Computed values

According to PET-OMAD-S (machine-learned potential), ordered ZnSnP0.5Sb0.5Bi (space group P1) has a bulk modulus B of 46 GPa. According to SevenNet-l3i5 (machine-learned potential), ordered CaAlSi0.5Ge0.5O4F (space group C2) has a bulk modulus B of 114 GPa.